First-principles data

* a 6-atom Mn cluster on Si(111), with one CH3 on each top Si atom, lowest form found, unreacted with the surface: r²SCAN+rVV10 (remark: this method missed its lab check; may include a change of the surface itself; includes a change of depth between the clusters; rests on an intact structure that is metastable against reacting with the surface; its magnetic state differs between methods) fragmentation energy, N → 4 + 2 atoms, both fragments adsorbed 1.36 eV